Computed values

Task: estimate the hybrid DFT (HSE06) result for rhombohedral RbRu$_2$O$_8$ (space group R-3m).
Answer: max abs(m) in Ru atomic spheres 0.21 μB